triclinic Pd₃Ni₃CuAu₂In₃ (space group P1̄, #2) by DFT-HSE06 => energy of mixing from PdNiAuIn and PdNiCuIn in the Pmmm structure 7.250 meV/atom